Computed values

DFT (r2SCAN) predicts that Ti6ZnSn in P-6m2, #187 has a calculated density of 5.70 g/cm^3, an E_hull (compound itself excluded from the hull) of 30 meV atom⁻¹, a cohesive energy per atom of 4.31 eV/atom and a DOS at the Fermi level of 0.44 per eV per atom. DFT (r2SCAN) gives the MnPt2Se6 (001) surface in C2/m, #12 a vacuum work function of 5.39 eV. DFT (r2SCAN) predicts that NbMn2Ni9 in P4/mmm, #123 has a ΔE_f of -0.19 eV/atom. DFT (r2SCAN) gives the A15 Mo3Al (211) surface a surface energy σ of 3.08 J m⁻². DFT (r2SCAN) gives NbGa3 in I4/mmm, #139 a second-largest principal plasma energy ħω_p as a fraction of the largest of 0.91, a solar absorptivity of a planar surface of 48 %, a localized surface plasmon resonance quality factor −ε_1/ε_2 at 1064 nm of 0.00, a spectral reflectance at 1064 nm of 48 % and a difference in reflectivity between polarization directions at a wavelength of 1064 nm of 6 points. DFT (r2SCAN) predicts that FeTa2O6 in P42/mnm has a shear modulus of 88 GPa and a Young's modulus of 231 GPa. r2SCAN with the coupling to phonons predicts that Sc3Cu4Ge4 in Immm, #71 has a r2SCAN Sommerfeld coefficient of 5.87 mJ/(mol K²). Boltzmann equation in r2SCAN+rVV10 predicts that Ga2SbP in I-42d, #122 has an off-diagonal fraction κ_OD/κ_L at room temperature (BTE, r2SCAN) of 0.54 %, an anisotropy factor κ_lat(max)/κ_lat(min) at room temperature from the BTE with the r2SCAN meta-GGA of 1.13, a worst-direction phonon thermal conductivity k_ph at room temperature (Boltzmann transport, r2SCAN) of 25.21 W/(m K), an average relative linewidth ⟨Γ/ω⟩ at room temperature from the r2SCAN phonon Boltzmann equation of 0.45 % and a r2SCAN BTE lattice thermal conductivity at room temperature, averaged over x, y and z of 27.41 W/(m K). DFT (r2SCAN) gives MnFeB2 in Pmc2_1, #26 a calculated density of 6.61 g/cm^3, an E_hull (compound itself excluded from the hull) of 18 meV atom⁻¹, a cohesive energy per atom of 5.44 eV/atom and a DOS at the Fermi level of 0.46 per eV per atom. DFT (r2SCAN) predicts that Sr3Ga8 in Immm, #71 has a shear modulus of 37 GPa and a Young's modulus of 89 GPa. DFT (r2SCAN) gives the (102) surface of Nb5SiB2 in I4/mcm a surface energy σ of 2.79 J m⁻². G0W0@r2SCAN predicts that InGeSe in R-3m (start: r²SCAN) has a lowest direct r2SCAN+G0W0 bandgap of 0.79 eV and a minimum direct gap minus fundamental gap from G0W0 on top of r2SCAN of 0.00 eV.